Within r2SCAN meta-GGA, interstitial Fe (Fe(i)) diffusion in Ta (space group Im-3m) (remark: this method missed its lab check) is found to have an energy of the highest saddle above the substitutional guest of 2.84 eV. Within optB86b-vdW on r2SCAN geometries, interstitial Pd (Pd(i)) diffusion in W (space group Pm-3n) (remark: the same calculation in r2SCAN missed its lab check) is found to have an energy of the highest saddle above the substitutional guest of 7.08 eV.